DFT results

## rh-In2O3(0001), 9.6 Å slab
MACE-MPA-0 (machine-learned potential) results
surface energy γ: 1.13 J/m²

## La4BiSb [I4mm], Sn substituting for Sb, 1 in 5
GGA-PBEsol results
average DOS within approximately ±0.4 eV of the Fermi level: 1.220 states/eV per atom